When wz-Ga0.75Sc0.25N with a cation-site La concentration of 4.17% (cell and ions relaxed to zero stress, single Ga34Sc12La2N48 SQS cell) is calculated with r2SCAN+rVV10, the ρ is 5.414 g/cc, the effective polar phonon wavenumber perpendicular to c is 517 1/cm and the effective polar phonon frequency along the c axis is 447 1/cm.
When tetragonal (P42/nmc) ZrO2 (clamped to the polar phase's (111) plane at 0% biaxial strain, in its own lowest orientation) is calculated with LDA (remark: the same calculation in r2SCAN+rVV10 missed its lab check), the mean static relative permittivity at constant strain is 41.0, the static εzz at fixed strain, z along the film normal and the fourfold axis at about 55° to z is 40.9, the minimum principal static dielectric constant (clamped, constant strain) is 19.9, the middle principal static relative permittivity at fixed strain is 49.7 and the largest eigenvalue of the static dielectric tensor at fixed strain is 53.5.